DFT results

* H2O adsorbed on fluorinated wurtzite ZnO(10-10), with 11.9 F per nm², coverage 0.75 per nm², intact: r²SCAN+rVV10 (remark: the surface is metastable, as it has a lower form) d_min(O_ads-Zn_surf) 2.03 Å, shortest hydrogen bond (O-H···O), adsorbate H to acceptor 1.61 Å, largest O-H bond length change upon adsorption 0.042 Å